{"compound": "amorphous HfO2 on amorphous Al2O3", "system": "Al atom (bonded to 3 O at 1.83 to 1.87 Å and 1 Hf at 3.09 Å; 1.5 Å from the defect's centre; 1.1 Å into the amorphous Al2O3 from the interface) at an O vacancy (charge -2; 0.5 Å into the amorphous Al2O3 from the interface) in a stack", "method": "HSE06 ΔSCF", "remark": "atoms' shifts narrowly missed their lab check; one small model of the interface; the frozen core made Al's shifts 12% off in test molecules", "Al 2p binding energy shift with respect to the same atom without the defect [eV]": -1.43}
{"compound": "Al2O3 on SiO2 (both amorphous)", "system": "Al atom (bonded to 3 O at 1.73 to 1.87 Å and 1 Al at 2.58 Å; 1.2 Å from the defect's centre; 3.8 Å into the amorphous Al2O3 from the interface) at an O vacancy (charge 0; 4.4 Å into the amorphous Al2O3 from the interface) in a stack", "method": "PBEsol ΔSCF on HSE06 geometries", "remark": "atoms' shifts narrowly missed their lab check; one small model of the interface; includes a wider rearrangement of the stack; atoms move off their sites; the frozen core made Al's shifts 12% off in test molecules", "Al 2p binding energy shift with respect to the same atom without the defect [eV]": -0.28, "initial-state Al 2p binding energy shift relative to the same atom in the defect-free structure [eV]": 0.24, "Al 2p chemical shift due to final-state effects, relative to the same atom in the defect-free system [eV]": -0.52}
{"compound": "Al2O3 on In3GaZn2O8 (both amorphous)", "system": "Al atom (bonded to 5 O at 1.81 to 1.99 Å; 4.9 Å into the amorphous Al2O3 from the interface) in a stack", "method": "r²SCAN ΔSCF on HSE06 geometries", "remark": "atoms' shifts narrowly missed their lab check; one small model of the interface; the frozen core made Al's shifts 12% off in test molecules", "Al 2p core-electron binding energy shift (ΔCEBE), with the a-Al2O3 interior average set to zero [eV]": 0.36}
{"compound": "Al2O3/Al0.25Ga0.75N(0001) interface", "system": "Al atom (bonded to 4 O at 1.73 to 1.80 Å; 2.5 Å from the defect's centre; 4.2 Å into the amorphous Al2O3 from the interface at the N face (000-1) of Al0.25Ga0.75N) at an O vacancy (charge +2; 3.2 Å into the amorphous Al2O3 from the interface at the N face (000-1) of Al0.25Ga0.75N) in a stack", "method": "PBEsol ΔSCF on HSE06 geometries", "remark": "atoms' shifts narrowly missed their lab check; one small model of the interface; the glass has partly ordered; includes a wider rearrangement of the stack; atoms move off their sites; the frozen core made Al's shifts 12% off in test molecules; includes this model's interface dipole", "Al 2p CLS vs. the mean BE in the defect-free Al0.25Ga0.75N interior [eV]": 1.92, "aluminum 2p chemical shift excluding final-state screening, referred to the average photoemission line inside the Al0.25Ga0.75N without the defect [eV]": 1.19, "core-hole relaxation part of the Al 2p chemical shift with respect to the mean line inside the defect-free Al0.25Ga0.75N [eV]": 0.73}
{"compound": "Al2O3 on In0.5Ga0.5As(110)", "system": "Al atom (bonded to 4 O at 1.72 to 1.80 Å; 1.5 Å into the amorphous Al2O3 from the interface) in a stack", "method": "r²SCAN ΔSCF on HSE06 geometries", "remark": "atoms' shifts narrowly missed their lab check; one small model of the interface; the alloy is an ordered stand-in; the frozen core made Al's shifts 12% off in test molecules", "Al 2p core-electron binding energy shift (ΔCEBE), with the a-Al2O3 interior average set to zero [eV]": -0.72}
{"compound": "wurtzite AlN", "space_group": "P63mc", "system": "C on N's site next to a vacancy of Al, charge -2, atom: Al with 3 N at 1.88 to 1.95 Å and 1 C at 1.92 Å, 1.9 Å from the defect", "method": "PBEsol ΔSCF on r²SCAN geometries", "remark": "such values missed their lab check, which had only other elements", "Al 2p core-level binding energy shift from the defect-free crystal [eV]": -1.32}
{"compound": "sapphire (Al2O3)", "system": "O vacancy adjacent to C incorporated on the Al sublattice (VO–CAl), charge +1, atom: Al with 5 O at 1.81 to 1.94 Å, 2.0 Å from the defect", "method": "HSE06 ΔSCF on r²SCAN geometries", "remark": "such values missed their lab check, which had only other elements", "Al 2p core-level binding energy shift from the defect-free crystal [eV]": 0.83}
{"compound": "AlAs", "system": "Ge incorporated on the Al sublattice (GeAl), charge +1, atom: Al with 4 As at 2.45 to 2.49 Å, 4.0 Å from the defect", "method": "HSE06 ΔSCF on r²SCAN geometries", "remark": "such values missed their lab check, which had only other elements", "Al 2p core-level binding energy shift from the defect-free crystal [eV]": 0.33}
{"compound": "a-Al2O3/ZnO(11-20)", "system": "Al atom (bonded to 5 O at 1.85 to 1.92 Å; 0.8 Å into the amorphous Al2O3 from the interface) in a stack", "method": "HSE06 ΔSCF", "remark": "atoms' shifts narrowly missed their lab check; one small model of the interface; the frozen core made Al's shifts 12% off in test molecules", "Al 2p core-electron binding energy shift (ΔCEBE), with the a-Al2O3 interior average set to zero [eV]": 0.17}
{"compound": "InGaZnO4", "space_group": "P2/m", "system": "Al on Ga's site next to Si on Ga's site, Ga and Zn ordered in rows, charge +1, atom: Al with 4 O at 1.74 to 1.80 Å, part of the defect", "method": "PBEsol ΔSCF on r²SCAN geometries", "remark": "such values missed their lab check, which had only other elements", "Al 2p binding energy minus that of aluminum substituting for gallium in charge state 0 [eV]": 0.06}
{"compound": "SiO2 on the polar faces of Al0.25Ga0.75N", "system": "Al atom (bonded to 3 N at 1.81 to 1.83 Å; 1.1 Å into the Al0.25Ga0.75N from the interface at the metal face (0001) of Al0.25Ga0.75N) in a stack", "method": "HSE06 ΔSCF", "remark": "atoms' shifts narrowly missed their lab check; one small model of the interface; the frozen core made Al's shifts 12% off in test molecules", "Al 2p XPS peak shift toward higher binding energy from the average position inside the Al0.25Ga0.75N [eV]": 0.67}
{"compound": "Al2O3 on InGa3Zn2O8 (both amorphous)", "system": "Al atom (bonded to 4 O at 1.81 to 2.23 Å; 1.6 Å from the defect's centre; 3.7 Å into the amorphous Al2O3 from the interface) at an O vacancy (charge 0; 5.2 Å into the amorphous Al2O3 from the interface) in a stack", "method": "HSE06 ΔSCF", "remark": "atoms' shifts narrowly missed their lab check; one small model of the interface; the frozen core made Al's shifts 12% off in test molecules", "ΔEB(Al 2p) referenced to the average line position inside the a-Al2O3 layer without the defect [eV]": -0.81}
{"compound": "a-Al2O3/β-Ga2O3(-201)", "system": "Al atom (bonded to 5 O at 1.80 to 1.96 Å; 5.1 Å into the amorphous Al2O3 from the interface) in a stack", "method": "HSE06 ΔSCF", "remark": "atoms' shifts narrowly missed their lab check; one small model of the interface; the glass has partly ordered; the frozen core made Al's shifts 12% off in test molecules", "Al 2p core-electron binding energy shift (ΔCEBE), with the a-Al2O3 interior average set to zero [eV]": 0.16}
{"compound": "Al2O3 on InGaZn4O7 (both amorphous)", "system": "Al atom (bonded to 5 O at 1.82 to 1.97 Å; 2.6 Å from the defect's centre; 1.9 Å into the amorphous Al2O3 from the interface) at interstitial H (charge +1; 1.1 Å into the amorphous Al2O3 from the interface) in a stack", "method": "r²SCAN ΔSCF on HSE06 geometries", "remark": "atoms' shifts narrowly missed their lab check; one small model of the interface; the frozen core made Al's shifts 12% off in test molecules", "Al 2p binding energy shift with respect to the same atom without the defect [eV]": 0.85}
{"compound": "Ga-terminated GaAs(001) capped with Al2O3", "system": "Al atom (bonded to 5 O at 1.75 to 1.96 Å; 5.5 Å into the amorphous Al2O3 from the interface) in a stack", "method": "HSE06 ΔSCF", "remark": "atoms' shifts narrowly missed their lab check; one small model of the interface; the frozen core made Al's shifts 12% off in test molecules", "Al 2p core-electron binding energy shift (ΔCEBE), with the a-Al2O3 interior average set to zero [eV]": -0.50}
{"compound": "ZrO2 on Al2O3 (both amorphous)", "system": "Al atom (bonded to 5 O at 1.76 to 1.90 Å; 4.4 Å from the defect's centre; 0.3 Å into the amorphous Al2O3 from the interface) at interstitial H (charge +1; 1.6 Å into the amorphous Al2O3 from the interface) in a stack", "method": "r²SCAN ΔSCF on HSE06 geometries", "remark": "atoms' shifts narrowly missed their lab check; one small model of the interface; the frozen core made Al's shifts 12% off in test molecules", "ΔEB(Al 2p) referenced to the average line position inside the a-Al2O3 layer without the defect [eV]": -0.49}